Simulation summary

According to PBEsol ΔSCF on r2SCAN+rVV10 geometries, a surface N atom (bonded to 4 Ta, and to Ga of the adsorbate; 0.2 Å above the adsorbate-free surface's top heavy atom) beside intact adsorbed GaEt3 on distorted cubic TaN(100) without adsorbates (coverage 0.65 × 10¹⁴ cm⁻²) (remark: its lab check passed, but had no case like this; the thin slab distorts; the surface is metastable, as it has a lower form; the slab is probably too thin, so it may be 0.4 eV off) has a BE(N 1s) relative to the Fermi edge with single-line experimental calibration of 398.01 eV and a N 1s relative binding energy (substrate line set to zero) of -0.63 eV. According to HSE06 (relaxed in HSE06), Cl on O's site in amorphous InGaZnO4 (cooled at 270 K/ps) (at an O site originally bonded to Ga at 1.87 Å, Zn at 2.03 Å, Zn at 2.05 Å, In at 2.26 Å) (remark: a learned potential made the glass; not checked against measurements; one site in one model; includes a lasting rearrangement of the glass) has a Fermi level, counted upwards from the conduction band minimum, at which the ion takes two electrons and parts into a neutral O vacancy and a distant ion (charge +1) of 0.77 eV. According to DFT-r2SCAN, Br interstitial migration in AlOs (Pm-3m) (remark: not checked against measurements; the small cell strains the interstitial, raising its energy; the small cell strains the saddle, raising its energy) has a migration energy for three-dimensional diffusion excluding zero-point energy of 1.02 eV and a zero-point-corrected energy barrier to three-dimensional migration of 1.01 eV. At the r2SCAN+rVV10 level, the reaction B-O + HCl → B-Cl + H-O of one molecule with one B-O bond in borosilicate glass with four B to 15 Si (modelled as Si30B8O72) (at one 1.37 Å bond picked as typical, with the attacked B bonded to 3 O, and the leaving O to 1 B and 1 Si at an angle of 131° to the bond, at the transition state) (remark: the glass is a bond-switching model; the highest of 2 saddles) shows an imaginary frequency ω_i of the unstable mode in an otherwise rigid glass of 283 cm-1, a separation between the B under attack and the departing O of 1.55 Å, an interatomic distance from the attacked B center to the Cl of the reacting molecule of 2.33 Å, a distance between the Cl of the molecule and the transferred H of 1.77 Å and a distance between the leaving O and the transferred H of 1.06 Å. According to B3LYP-D4/C-PCM, the oxidation of the Si–Ge bond in the SiGe cluster model SiH2(GeH3)-GeH3 by Br2 in aqueous solution (+3 explicit H2O, 1 M etchant, 1-step oxidation) (remark: this method missed its lab check; ωB97M-V's barriers for Ge and SiGe are far above those from measured etch rates) has a free-energy increase ΔG at 25 °C between the two states identified by ωB97M-V as setting the barrier of 80.5 kJ/mol. According to DFT-PBEsol, an α-In2Se3-type monolayer of AlGaSe2Te (Se-Al-Te-Ga-Se from the bottom) (the polar form is the one with its fourfold metal below, in the reversed form with its fourfold metal above, on the polar form's lattice) (remark: not checked against measurements; the polar form is unstable) has a VB edge position relative to E_vac on the upper side of -4.099 eV and an E_C − E_vac,top of -4.025 eV. According to RPBE//r2SCAN+rVV10, the reaction Si-H* + Ta(OEt)5 → Si-Ta(OEt)4* + EtOH (ligand exchange on a hydrogen-ended surface) on Si(100)-(2×1), with one H on each dimer atom (1.18 nm² cell) (remark: not checked against measurements) has an overall energy barrier including desorption (largest rise from any state to a subsequent one) of 2.22 eV. According to DFT-r2SCAN, Be on the Hf site (BeHf) in monoclinic hafnium oxide (P2_1/c) (charge state 0) (remark: such values missed their lab check; metastable, as the same atoms form a lower defect) has an initial-state O 1s core-level binding energy shift relative to the pristine crystal for an atom 1.7 Å from the defect center of -0.07 eV, an initial-state O 1s core-level binding-energy shift relative to the perfect crystal (single atom 1.8 Å from the defect center, lower value of the 2 inequivalent sites at that distance) of -0.12 eV, an initial-state O 1s core-level shift (CLS, binding-energy scale) from pristine bulk for one atom in the shell 1.8 Å from the defect center, higher in value of the shell's 2 site classes of 0.06 eV, an initial-state O 1s core-level binding energy shift relative to the pristine crystal for an atom 2.3 Å from the defect center of 1.50 eV, an initial-state O 1s core-level binding energy shift relative to the pristine crystal for an atom 2.4 Å from the defect center of 2.02 eV and an initial-state O 1s core-level binding-energy shift relative to the perfect crystal (single atom 2.7 Å from the defect center, lower value of the 2 inequivalent sites at that distance) of -0.64 eV. According to r2SCAN+rVV10, the reaction Ti* + 4 F* + 4 Ga(NMe2)3(g) → Ti vacancy + Ti(NMe2)4(g) + 4 GaF(NMe2)2(g) at a top Ti atom (originally bonded to 4 O and 2 F) on fluorinated anatase TiO2(101) surface bearing 10.3 F per nm² (periodic surface cell, 1.16 nm² in area) (remark: this method missed its lab check on which materials etch) has an energy change of the overall reaction per etched atom of 4.82 eV. According to RPBE//r2SCAN+rVV10, β-Si3N4(0001) (6.0 OH nm⁻², 6.0 NH nm⁻²) covered with 5.3 nm⁻² of adsorbed HCl (periodic surface cell, 1.50 nm² in area) (remark: a rebuilt layer, which a real surface needn't reach; the starting surface has a lower form) has a change in the vacuum level from the unmodified surface, with potentials aligned deep in the slab of 0.59 eV. According to HSE06 on r2SCAN geometries, an In atom (bonded to 5 O at 2.02 to 2.21 Å) in amorphous In-Zn oxide (In:Zn = 5:1) (defect-free, quenched sample 7) (remark: such values missed their lab check, which had only other elements; a learned potential made the glass) has a ¹¹⁵In quadrupolar coupling constant C_Q of -143 MHz. According to LDA + Kubo-Greenwood on PBEsol geometries, randomly distributed Rh_W substitutional defects in W (tungsten) (Im-3m) (N_defects/N_sites = 12.0/100, static ions, directional average) has an electrical resistivity in the T → 0 limit of 52.2 μΩ·cm and a residual resistivity per unit defect concentration of 4.4 μΩ cm per % of sites. At the DFT-HSE06 level, Sc on the Hf site (ScHf) in ordered Hf0.5Zr0.5O2 (Pc) (polar orthorhombic phase, Hf and Zr in alternate (001) planes, charge +1, spin 1, about C1 symmetry, nucleus: O with 1 Hf at 2.03 Å, 1 Sc at 2.14 Å and 1 Zr at 2.15 Å, 2.65 Å from the atom with the most spin) (remark: a lower, rearranged state exists) shows an isotropic ¹⁷O HFCC of -6.50 MHz, a ¹⁷O anisotropic hfi parameter (A∥ − a)/2 of -3.82 MHz, a ¹⁷O quadrupolar coupling constant C_Q of -1.35 MHz, a nuclear quadrupole coupling asymmetry η of 0.84, a net spin within the atom's Voronoi cell of 0.071 electrons and a s contribution to the site's PAW-sphere spin magnetisation of 0.002 electrons. According to PBE0-D3(BJ)//ωB97X-D3(BJ), the gas-phase dissociation PMe2(NEtMe) → PMe(NEtMe) + CH3 (remark: not checked against measurements) has a dissociation energy at 0 K of 2.86 eV. According to transition-state theory on RPBE//r2SCAN+rVV10, the reaction O-Co(iPr-amd)* + NH3 → O-Co(NH2)* + HiPr-amd (co-reactant's ligand exchange; following O-H* + Co(iPr-amd)2 → O-Co(iPr-amd)* + HiPr-amd; the grafted Co is bonded to one O and one OH of the surface; iPr-amd = N,N'-diisopropylacetamidinato) on low-cristobalite SiO2(101) with 4.9 single silanol groups per square nanometre (slab model with a 1.63 nm² lateral cell) (remark: r2SCAN+rVV10 missed its lab check on barriers; a barrierless path may exist; the reference surface isn't in its lowest form; the reference surface relaxed to a lower form) has a lg(r/s⁻¹) per free surface site, gas → TS, 1 Torr, 200 °C of 0.8, a lg(r/s⁻¹) per free surface site, gas → TS, 1 Torr, 300 °C of 1.0, a lg(r/s⁻¹) per free surface site, gas → TS, 1 Torr, 400 °C of 1.2, a log10 of the rate coefficient in s⁻¹ for crossing the barrier out of the adsorbed state at 100 °C of 5.7, a log10 of the rate coefficient in s⁻¹ for crossing the barrier out of the adsorbed state at 200 °C of 7.1 and a log10 of the rate coefficient in s⁻¹ for crossing the barrier out of the adsorbed state at 300 °C of 8.0. According to DFT-r2SCAN, an O atom (bonded to 2 In and 2 Ga at 1.89 to 2.47 Å) in amorphous In-Ga-Zn-O (In:Ga:Zn = 3:2:1) (quenched structure 8, no defects) (remark: such values missed their lab check; a learned potential made the glass) has a ¹⁷O quadrupole coupling constant (C_Q) of 3.97 MHz and an asymmetry parameter of the nuclear quadrupole interaction of 0.81.